Simulation summary

formula; space group; functional; size of the Mg NMR quadrupolar coupling CQ [MHz]; highest nuclear quadrupole resonance frequency of magnesium [MHz]; electric field gradient Vzz at In [×10²¹ V/m²]; asymmetry parameter of the electric field gradient at In; size of the In NMR quadrupolar coupling CQ [MHz]; highest nuclear quadrupole resonance frequency of indium [MHz]
RbMgInBr4; P2_1/m; r²SCAN+rVV10; 1.07; 0.316; 3.53; 0.94; 66.0; 10.2